At the ωB97M-V//r2SCAN+rVV10 level, the reaction HfCl4 → HfCl3* + Cl* at a full inhibitor layer of benzoic acid (bound by PhCOOH + OH* → C7H5O2* + H2O; 5.0 per nm²), less one molecule per cell, on amorphous HfO2 film surface with an areal OH density of 6.7/nm² (1.19 nm² cell) (remark: not checked against measurements; one patch of a glass that a learned potential made) shows a reaction energy (from the separated reactants to the adsorbed products) of -1.17 eV.